First-principles data

Q: What does HSE06 give for monoclinic CrRh₃O₆ [P2₁/c]?
A: The theoretical minimum vertical gap between the valence and conduction bands is 2.69 eV and the calculated density is 7.42 g/cm^3.